Simulation summary

thermal ALD of cobalt on Co(0001) with CoCl2 as the precursor, followed by O2 and then NH3, doses: 10 Pa for 2 s then 100 Pa for 10 s then 100 Pa for 10 s, with 5 s purges by a mean-field microkinetic model on r²SCAN+rVV10//rev-vdW-DF2 (worse than guessing on published processes) (remark: this model missed its lab check; growth may be false or begin too cold, as the functionals may put it too far downhill; no growth of Co, with solid Co3O4 favoured; that may be false, as this functional puts deposition too far uphill) → net growth per cycle of cobalt at a deposition temperature of 100 °C 0.00 atoms/nm²